Calculated properties

Q: What does DFT-PBE give for a (11-20)-oriented surface of GeSi2Sn (No. 160) (4.1 Å film, hydrogen-capped)?
A: The surface energy referenced to the bulk and molecular H2 is 0.154 J m⁻².